Within HSEsol, the (010) surface of Cd1 Cu2 Se3 Si1 Te1 in Cm, monoclinic (8.2 Å thick film) is found to have a VBM depth below vacuum of 6.12 eV.
Li6 S2 Se1 in I4/mmm, tetragonal was studied in LDA (remark: doubtful: it includes the strain energy of another functional's geometry), where its formation enthalpy equals -1.40 eV atom⁻¹.
Within r²SCAN, the neutral H vacancy in H1 I1 O1 Sr1 in P6$_{3}$mc, hexagonal (32-atom supercell, elemental reference states) is found to have an E$_{f}$ of 2.82 eV.
Within vdW-DF-C09, Fe substituting for Co in Co1 Ir2 Nb1 in P4/mmm, tetragonal (1 in every 8 substituted) (remark: doubtful: it includes the strain energy of another functional's geometry) is found to have a substitution energy E$_{sub}$ of 0.23 eV.
Ir1 Mg1 O4 in P2$_{1}$/c, monoclinic was studied in SG4, where its mean density of states in a window of roughly ±0.4 eV centred on E$_{F}$ equals 0.662 states/eV per atom.
Within HSE06, the (001) surface of La2Rh2Zn in C2/c (3.8 Å film) is found to have an E$_{vac}$ − E$_{F}$ of 2.79 eV.
Nb substituting for Zr in Hf1 Si8 Ti1 Zr2 in Amm2, orthorhombic (1 in every 8 substituted) was studied in r2SCAN+SOC (remark: doubtful: it includes the strain energy of another functional's geometry), where its substitution energy E$_{sub}$ equals 0.90 eV.
A two-dimensional structure of ordered HfS$_{1.5}$Se$_{0.5}$ in Pm, monoclinic (thickness 1 layer) was studied in HSE06+D3, where its average distance from each atom to its closest neighbor equals 2.551 angstrom, its vertical height h between the lowest and highest atoms equals 3.103 angstrom, its lattice parameter along the a axis equals 3.651 angstrom and its lattice parameter b equals 12.64 angstrom.
Within GGA-PBEsol, the neutral Os vacancy in Os1 Sb1 Te1 in P2$_{1}$/c, monoclinic (supercell of 36 atoms) is found to have a computed gap between the highest occupied and lowest unoccupied levels of 0.000 eV and a computed width of the largest electronic gap close to E$_{F}$ of 0.209 eV.
Within r²SCAN, Al substituting for Si (4-fold site) in Au4 Ba2 Mg1 Si3 in P$\bar{4}$m2, tetragonal (1 in every 12 substituted) is found to have a lattice parameter along the a axis of 4.572 angstrom, a c of 10.54 angstrom, an average distance from the dopant site to its 4 nearest neighbors of 2.711 angstrom and a relative change in volume per atom of 0.543 %.
The (11-20) surface of Ag3Cu in P-6m2 (5.6 Å film) was studied in r²SCAN, where its computed E$_{g}$ equals 0.00 eV.
Within r²SCAN, a neutral Ni-on-Bi antisite in LaNiBi in F-43m (24-atom cell, from the pure elements) is found to have an E$_{f}$ of 3.65 eV.